At the r2SCAN level, a hydroxyl's H at interstitial H (charge -1; with two electrons trapped on metals) in amorphous ternary oxide containing gallium and zinc in a mole ratio of 1 to 5 (remark: such values missed their lab check, which had only other elements; a learned potential made the glass; some sites may ionize in a larger cell; most sites include a lasting rearrangement of the glass; most sites are probably less stable than at charge +1) shows a mean abs(C_Q) of ²H over 20 sites where the attached O is coordinated by 3 Zn of 0.243 MHz.